Calculated properties

LuFe4Ga8 (space group I4/mmm, no. 139) | r²SCAN | computed bandgap 0.00 eV